Simulation summary

With r2SCAN, we obtain for Zr$_2$Au$_2$In intermetallic (space group P4/mbm) a compression modulus of 136 GPa.
With r2SCAN, we obtain for Y$_2$Co$_2$Zn intermetallic (space group C2/c) a compression modulus of 72 GPa.
With r2SCAN, we obtain for Sc$_4$In$_3$ intermetallic (space group R$\bar{3}$) a compression modulus of 71 GPa.
Calculations on the lanthanum palladium germanide La$_4$Pd$_{12}$Ge (space group Im$\bar{3}$m) with r2SCAN yield a compression modulus of 123 GPa.
With r2SCAN, we obtain for WCo6Al5 (space group Cmmm) a compression modulus of 190 GPa.
With r2SCAN, we obtain for Ni$_3$Pt$_4$Al$_2$ intermetallic (space group C2/m) a compression modulus of 218 GPa.
With r2SCAN, we obtain for Ge1 P4 (space group P2$_1$/c) a compression modulus of 42 GPa.
Calculations on the hafnium platinum germanide HfPtGe (space group Pnma) with r2SCAN yield a compression modulus of 190 GPa.
With r2SCAN, we obtain for Ti3V3C (space group Fd-3m) a compression modulus of 158 GPa.
Calculations on BaCr2O4 (space group Pmmn) with r2SCAN+U yield a compression modulus of 129 GPa.
With r2SCAN+rVV10, we obtain for Sr3Zn2As4 (space group C2/m) a compression modulus of 54 GPa.
Calculations on ordered Zr$_{0.8}$Ti$_{0.2}$Zn (space group P4/mmm) with r2SCAN yield a compression modulus of 114 GPa.